According to harmonic transition-state theory on r2SCAN+rVV10//rev-vdW-DF2, the reaction Ni(EtCp)2* + H* → Ni(EtCp)* + EtCpH* on Ni/Si-terminated NiSi(111) precovered with 2.6 H per nm² (1.54 nm² cell, EtCpH: 1-ethylcyclopentadiene) (remark: the same calculation in rev-vdW-DF2 missed its lab check on clean surfaces' barriers; the layer rearranges into a higher form than its reference, and a lower one may exist; the barrier may be too low, as DFT didn't follow the whole path; DFT didn't follow the whole path; the saddle is mainly another motion than the bond's breaking; may be too fast, as any rise to the separated fragments isn't counted) has a log10 of the forward reaction rate per site in s⁻¹ at unit coverages and 200 °C of 2.1, a log10 of the forward reaction rate per site in s⁻¹ at unit coverages and 300 °C of 4.0 and a log10 of the forward reaction rate per site in s⁻¹ at unit coverages and 400 °C of 5.4.
At the r2SCAN+rVV10 on rev-vdW-DF2 geometries level, an ordered monolayer of the silanetriol C10H7F17O3Si (O-H* + R-Si(OH)3 → O-Si(OH)2R* + H2O, R = 1H,1H,2H,2H-perfluorodecyl) on Si(111), with one OH on each top Si atom (molecular coverage 2.61 nm⁻², 1 per periodic cell) (remark: not checked against measurements; the silanes aren't cross-linked) shows a ΔE_rxn per molecule (vs uncoated surface + gas, negative if favourable) of -1.76 eV.
According to HSE06 on r2SCAN geometries, a Ga atom (bonded to 4 O; to 5 O without the defect; 2.39 Å from the defect) at an O vacancy (charge 0; the missing O was bonded to 3 In and 1 Ga; nearest metals In at 1.9 Å, In at 2.1 Å, In at 2.4 Å, Ga at 2.4 Å and Ga at 3.7 Å) in a-In–Ga–Zn–O with cation ratio In:Ga:Zn = 3:2:1 (remark: such values missed their lab check; a learned potential made the glass; it may ionize in a larger cell) has a ⁷¹Ga quadrupolar coupling constant C_Q of 21.7 MHz.
At the level of a mean-field microkinetic model on optB88-vdW//rev-vdW-DF2 (worse than guessing on published processes), thermal ALD of ZrSi2 on Si-terminated ZrSi2(021) (axes c < a < b) from ZrCp2Cl2, then SiH3CH3 (doses: 10 Pa for 2 s then 100 Pa for 10 s, with 5 s purges) (remark: this model missed its lab check; the model has no sink for the precursor's carbon, so any that stays limits growth; no growth of ZrSi2, with solid SiC favoured; that may be false, as this functional puts deposition too far uphill) shows a net areal density of Si atoms added per cycle at 100 °C of 0.00 atoms/nm², a net areal density of Zr atoms added per cycle at 100 °C of 0.00 atoms/nm², a net areal density of Si atoms added per cycle at 200 °C of 0.00 atoms/nm² and a net areal density of Zr atoms added per cycle at 200 °C of 0.00 atoms/nm².
According to r2SCAN ΔSCF on r2SCAN+rVV10 geometries, a surface Zr atom (bonded to 6 O, and to O of the adsorbate; 1.3 Å below the adsorbate-free surface's top heavy atom) beside reacted SOCl2 (split into OS (on O and Zr), HCl (with H from the slab, on Zr) and Cl (on Zr)) on monoclinic ZrO2(-111) hydroxylated to 4.5 bridged OH groups/nm² (adsorption density 0.75 nm⁻²) (remark: its lab check passed, but had no case like this; other products may be lower; less sure for a transition metal in a compound) has a XPS chemical shift of Zr 3d5/2 from the substrate component of 0.34 eV, an initial-state part of BE(Zr 3d5/2) − BE(substrate Zr 3d5/2) of 0.21 eV and a ΔBE_final(Zr 3d5/2) vs. substrate peak of 0.13 eV.
At the harmonic transition-state theory on optB88-vdW//rev-vdW-DF2 level, Cu(acac)2* ⟶ Cu(acac)* + acac* over Al-terminated θ-CuAl2(001) at a precoverage of 5.5 C2H5 nm⁻² (1.83 nm² cell, acac: acetylacetonate) (remark: the same calculation in rev-vdW-DF2 missed its lab check on clean surfaces' barriers; the surface itself rearranges; the layer rearranges into a higher form than its reference, and a lower one may exist; an adsorbed state may be short-lived; it may split as it lands; may be too fast, as any rise to the separated fragments isn't counted) shows a base-10 logarithm of the forward reaction rate constant in s⁻¹ at 200 °C of 13.0, a base-10 logarithm of the forward reaction rate constant in s⁻¹ at 300 °C of 13.1 and a base-10 logarithm of the forward reaction rate constant in s⁻¹ at 400 °C of 13.1.
According to rev-vdW-DF2, an ordered monolayer of the carboxylic acid C8H8O2 (R-COOH → RCOO* + ½ H2, R = benzyl) on pristine NiAl(110) (molecular coverage 3.46 nm⁻², 2 per periodic cell) has a number of adsorbate–surface bonds averaged over the molecules of 2 per molecule and an average length of the bonds between the molecule's oxygen and surface aluminum of 1.90 Å.
According to HSE06-D3(BJ)//r2SCAN+rVV10, the etch step (*O)SiF3 + H(g) → *O• + SiHF3(g) (H• breaking the last Si-O back bond, from the Si side; once the site has reacted with 2 HF) on amorphous SiO2 with 4.1 F/nm² (initial bond lengths at one Si site: Si–F 1.56, 1.57, 1.57 Å, Si–O 1.60 Å, cell area 1.45 nm²) (remark: this method missed its lab check on barriers; one patch of a glass that a learned potential made; one site of one small amorphous model; other bonds change too; semilocal DFT tends to lower or remove radicals' barriers; the surface is metastable, as it has a lower form) has a barrier height above an intermediate of 2.09 eV, a relative energy of the transition state, with the separated reactants as zero of 2.03 eV, a reverse reaction barrier with an intermediate as the initial state of 1.59 eV and a max_(i<j) (Ej − Ei) along the reaction path, including desorption of 2.31 eV.
At the optB88-vdW on rev-vdW-DF2 geometries level, an ordered monolayer of the thiol C7H8S (R-SH → RS* + ½ H2, R = benzyl) on adsorbate-free Cu(100) surface (molecular coverage 4.51 nm⁻², 2 per periodic cell) (remark: not checked against measurements; noisy by about 0.05 eV) shows a work function of the bare surface of 4.83 eV.
According to ωB97M-V/SMD//B3LYP-D4, the second intermediate in the aqueous cleavage of the Si-O bond of Si(OH)3-OH by HF (4 further explicit waters, etchant at 1 mol/L, associative path; at this point: adduct) has a WBI(Si–O_leaving) of 0.42, an IAO net charge q(Si) of the central atom of 1.93 e, an intrinsic atomic orbital (IAO) charge of the departing oxygen of -0.73 e and a Wiberg bond order (WBO) of the new silicon–fluorine bond of 0.51.
According to optB86b-vdW on r2SCAN geometries, Os diffusion by exchange with a vacancy in hexagonal V2AlC [P6_3/mmc] (substitutional on the Al site, paired with V_Al) (remark: not checked against measurements; activation energies built on it missed their lab check) has an activation energy for migration within the (001) plane of 1.26 eV and a highest transition-state energy among the impurity hops, referenced to the ground-state impurity–vacancy complex of 1.26 eV.
At the HSE06 level, W at the Hf position in monoclinic HfO2 [P2_1/c] (using elemental reference phases for the atomic chemical potentials) (remark: a hybrid suits this metal reservoir poorly; not checked against measurements) shows a formation energy at the VBM for charge state +2 of -0.11 eV.
At the r2SCAN+rVV10 level, SrO-terminated tetragonal SrTiO3(001), hydroxylated and reconstructed, with bridging OH (two Sr each) and lattice OH, and Br in place of 5.0 OH per nm² (surface area of 1.21 nm² per cell) (remark: a rebuilt layer, which a real surface needn't reach) shows a mean net Bader charge before modification, lifted surface Sr atoms bonded to 4 added Br atoms of 1.63 e, a mean Bader charge on the modified surface, lifted Sr bonded to 4 added Br of 1.63 e, an average length of the intact Sr–O back bonds before surface modification (lifted surface Sr bonded to 4 added Br) of 2.550 Å and a mean intact Sr–O back-bond length after modification for a raised surface Sr atom bound to 4 added Br of 2.587 Å.
According to DD-PBE0 on HSE06 geometries, Cr at the Al position in wurtzite AlN [P6_3mc] (charge +2, spin 1/2, about Cs symmetry, nucleus: Al with 4 N at 1.87 to 1.97 Å, 3.12 Å from the atom with the most spin, mean of 2 alike) has an e²qQ/h of ²⁷Al of 8.27 MHz and a local spin population from Voronoi analysis of 0.005 electrons.
According to r²SCAN, the N-decorated Σ3(110) twist GB in bcc-W (solute in interstitial positions, 1.17 per nm² of boundary area) has a shortest N–W interatomic distance of 2.02 Å, a Q_Bader of solute N of -1.66 e and a GB expansion along the plane normal, referenced to the clean GB of 0.04 Å.
At the rev-vdW-DF2 level, the Cl adatom on the Al-terminated Al3Ti(110) surface (lowest-energy site at a coverage of 1.4 Cl/nm²) (remark: this method missed its lab check on pure metals) shows a chemisorption energy of Cl relative to HCl(g) − ½ H2(g), negative if exothermic of -1.36 eV.
At the r²SCAN level, solute Ga at a Σ = 3 (110) twist boundary in BCC Mo (1 solute atom per 0.84 nm²) (remark: not checked against measurements) shows a surface segregation energy from a substitutional site in bulk Mo, solute at its most stable site on either fracture surface (negative if bound) of -1.22 eV.
At the PBEsol ΔSCF on HSE06 geometries level, an O atom (bonded to 2 Al at 1.76 to 1.86 Å and 1 Ga at 2.12 Å; 2.5 Å from the defect's centre; 1.2 Å into the amorphous Al2O3 from the interface) at interstitial H (charge -1; 1.1 Å into the amorphous Al2O3 from the interface) in a stack of amorphous Al2O3 on β-Ga2O3(-201) (remark: atoms' shifts narrowly missed their lab check; one small model of the interface; the glass has partly ordered) shows an O 1s binding energy shift with respect to the same atom without the defect of -0.89 eV, an initial-state part of the defect-induced O 1s BE shift (same atom, with vs. without the defect) of -1.04 eV and a core-hole screening contribution to the O 1s shift with respect to the same atom in the absence of the defect of 0.15 eV.
According to TASK, interstitial O in the near-interface region of the Al2O3/GaN(0001) system (depth 2.9 Å in a-Al2O3 from interface 2 (N-face GaN (000-1) against Al2O3), coordinated by 2 Al and 1 O at q = 0, by 4 Al at q = -2) (remark: one site in one model; a metastable level in HSE06; its depth differs with its charge; the same calculation in HSE06 missed its lab check) has a 0/-1 CTL relative to the GaN VBM of 0.00 eV and a -1/-2 CTL relative to the GaN VBM of 0.18 eV.
According to HSE06, a Sn–Be defect pair (Sn(Ga)–Be(Ga)) in monoclinic Ga2O3 (charge +1, spin 1/2, on the Ga site with 4 O at a mean 1.84 Å and the Ga site with 6 O at a mean 2.00 Å, about Cs symmetry, nucleus: Ga with 6 O at 1.92 to 2.10 Å, 2.1 Å from the atom with the most spin, mean of 2 alike) (remark: the isotropic part lacks core polarization) has a principal value of A(⁶⁹Ga) closest to zero of -47.1 MHz, an intermediate-magnitude principal value of the ⁶⁹Ga hyperfine tensor of -47.4 MHz and a ⁶⁹Ga principal hyperfine coupling constant (largest in magnitude) of -49.8 MHz.
At the r²SCAN level, an O atom (bonded to 1 In and 3 Zn; 3.19 Å from the defect) at an O vacancy (charge +2; the missing O was bonded to 1 In and 3 Zn; nearest metals Zn at 2.2 Å, Zn at 2.2 Å, In at 2.6 Å, Zn at 2.6 Å and Zn at 3.5 Å) in amorphous oxide of In and Zn in the atomic ratio 1:3 (remark: not checked against measurements; a learned potential made the glass; without the cell's charged background, about 0.2 eV higher per unit of positive charge; with the core hole its sign may differ) shows an initial-state ΔBE(O 1s) vs. the O mean in the defect-free film of 0.36 eV and a ΔEB(O 1s, initial state) with respect to the same site in the defect-free cell of 0.18 eV.
At the GGA-PBEsol level, the band of the in-plane vibration of H bonded to three Rh (the lower in wavenumber of 2 such; one mode per cell) at the reacting site before the step F* + H* → HF (earlier: HF dissociates at a bond to H) on bare Rh(111) (1.0 nm² cell) (remark: not checked against measurements) shows an infrared intensity per cell for polarization perpendicular to the surface of 0.0 km/mol.
At the HSE06 level, a Zn–La defect pair (Zn(Al)–La(Al)) in alpha-Al2O3 [R-3c] (charge 0, spin 1/2, about C1 symmetry, nucleus: Zn with 4 O at 1.88 to 2.06 Å, part of the defect, 2.43 Å from the atom with the most spin) shows a ⁶⁷Zn electric quadrupole coupling e²qQ/h of 26.0 MHz, a quadrupolar asymmetry parameter ηQ of 0.42, a local spin population from Voronoi analysis of 0.001 electrons, a s-orbital spin population in the atom's PAW sphere of -0.003 electrons, a p contribution to the site's PAW-sphere spin magnetisation of -0.005 electrons and an integrated d spin density inside the atomic PAW sphere of 0.008 electrons.
At the HSE06 level, F at the O position in tetragonal HfSiO4 [I4_1/amd] (total spin moment of 1 μB in the 0 charge state and 0 μB in the -1 charge state) (remark: one charge is never the lowest (negative U); such barriers missed their lab check, and real ones can be far lower) shows an Eb,n (classical, CC diagram, q = 0 before capture) of 0.06 eV, a Marcus barrier for electron capture in charge state 0 of 0.05 eV, a classical hole-capture energy barrier from the crossing of the configuration-coordinate curves, initial charge -1 of 1.83 eV and an activation barrier for capture of a hole at charge -1, Marcus model of 1.09 eV.
At the ωB97M-V/SMD//B3LYP-D4 level, the aqueous cleavage of the Ti-N bond of Ti(NH2)3-NHTi(NH2)3 (a cluster model of a nitrogen-rich nitride of Ti) by water (3 further explicit waters, in pure water, hydrolysis) (remark: this method missed its lab check; includes the metal's uptake of water; the metal may hold too few waters; forms with a further bridge, which can be much lower, were left out) shows a ΔGRC relative to isolated reactants (T = 25 °C) of -389.3 kJ mol⁻¹ and a ΔG(separated reactants → TS) at 25 °C for Ti–N rupture of -359.4 kJ mol⁻¹.
According to r²SCAN, an O atom (bonded to 4 Zn; 2.64 Å from the defect) at an O vacancy with one H 3.5 Å away (charge -1; as H on metal; the missing O was bonded to 1 In and 3 Zn; the metals nearest to the vacant site are In at 1.6 Å, Zn at 1.9 Å, Zn at 2.6 Å, Zn at 2.6 Å and Zn at 3.0 Å) in amorphous oxide of In and Zn in the atomic ratio 1:5 (remark: such values missed their lab check; a learned potential made the glass; metals trap two of the electrons, and in HSE06 such forms are almost never as stable as charge +1; includes a lasting rearrangement of the glass) has a NQCC C_Q for ¹⁷O of 2.13 MHz and a ηQ of 0.77.
At the optB86b-vdW on r2SCAN geometries level, Ca diffusion by exchange with a vacancy in hexagonal NbB2 [P6/mmm] (substitutional on the Nb site, paired with V_Nb) (remark: not checked against measurements) shows a vacancy–solute binding energy, positive for attraction of 0.02 eV.
At the LAK on r2SCAN geometries level, an O atom (bonded to 2 In and 2 Zn; to 2 In and 1 Zn without the defect; 3.50 Å from the defect) at interstitial H (charge -1; as a hydroxyl; nearest metals Zn at 2.3 Å, Zn at 2.4 Å, In at 2.6 Å, Ga at 2.6 Å and Ga at 2.7 Å) in a-In–Ga–Zn–O with cation ratio In:Ga:Zn = 2:3:1 (remark: such values missed their lab check; a learned potential made the glass; metals trap two of the electrons, and in HSE06 such forms are almost never as stable as charge +1; includes a lasting rearrangement of the glass) shows a NQCC C_Q for ¹⁷O of 2.16 MHz.
According to harmonic transition-state theory on r2SCAN+rVV10//rev-vdW-DF2, the reaction Ta(CH3)3Cl2* → Ta(CH3)2Cl2* + CH3* on Si-terminated TaSi2(10-12) precovered with 6.5 I per nm² (1.53 nm² cell) (remark: the same calculation in rev-vdW-DF2 missed its lab check on clean surfaces' barriers; the surface itself rearranges; the layer rearranges into a higher form than its reference, and a lower one may exist; the search may have missed a lower arrangement of the layer; only an estimate, as no saddle converged; may be too fast, as any rise to the separated fragments isn't counted) has a log₁₀ of the reaction probability per gas-surface collision at 300 °C, without blocking by the layer of -18.4.
According to harmonic transition-state theory on r2SCAN+rVV10//rev-vdW-DF2, the reaction Ru(CH2CHCHCH2)(PhEt)* → Ru(cyclo[C(CHCH3)CHCHCHCHCH])(CH2CHCHCH2)* + H* on Ru(0001) precovered with 10.1 H per nm² (1.59 nm² cell, PhEt: ethylbenzene) (remark: the same calculation in rev-vdW-DF2 missed its lab check on clean surfaces' barriers; an adsorbate's ring lies on the surface, and has nearly left its metal; the search may have missed a lower arrangement of the layer; may be too fast, as any rise to the separated fragments isn't counted) has a base-10 logarithm of the forward reaction rate constant in s⁻¹ at 200 °C of 9.2, a base-10 logarithm of the forward reaction rate constant in s⁻¹ at 300 °C of 9.8 and a base-10 logarithm of the forward reaction rate constant in s⁻¹ at 400 °C of 10.2.
According to GGA-PBEsol, Pt on a lattice site in bcc Fe (remark: the same calculation in RPBE missed its lab check) has an Ω_rel of 7.5 Å3, a dE_f/dε for biaxial strain in the (110) plane, tension positive of -131 meV/% and a formation energy change per unit tensile strain under [100] uniaxial stress of -32 meV/%.
At the HSE06 level, P vacancy near the interface of coherently strained In0.5Ga0.5P on GaAs(001) (6.3 Å from interface 1 on the In0.5Ga0.5P side, at a site with 2 Ga and 2 In nearest neighbours) (remark: one site in one model; shallow levels aren't counted) shows a thermodynamically stable charge state for EF at the GaAs valence band maximum of 1 e and a most stable defect charge when the Fermi energy is at the bottom of the GaAs conduction band of -1 e.